Calculated properties

* Al3Fe5 in Im-3m, #229, neutral Fe vacancy (V_Fe) (next to 8 Fe), 32-site supercell, μ_Al at the Al-rich limit: PET-OMat-S (machine-learned potential) E_f 1.40 eV
* SnGaHf4N2 in P-6m2, #187, Zr at the Hf position (Zr_Hf) (site 2 of 2), 1/16 substitution: r2SCAN meta-GGA energy of substitution -0.15 eV
* AlB2-type MoB2: DFT-LDA density of states N(E) averaged over approximately EF ± 0.4 eV 0.494 states/eV per atom
* ZnPt6La2, (0001)-oriented slab, slab thickness of about 12 Å, indexed in the ordered cell, Pt atoms nearest the surface replaced with Ir: r2SCAN meta-GGA workfunction 5.42 eV